| formula | symmetry | method | remark | result |
|---|---|---|---|---|
| GeSn2SSe2 | P3m1 | GGA-PBEsol | - | G_Hill 27.46 GPa; Hill Young's modulus EH 69.33 GPa; c11 98.62 GPa; c12 26.39 GPa; c13 34.52 GPa; c33 58.74 GPa |
| HfSe8Sn3 | Cmmm | vdW-DF2 | doubtful: it includes the strain energy of another functional's geometry | heat of formation -0.18 eV atom⁻¹ |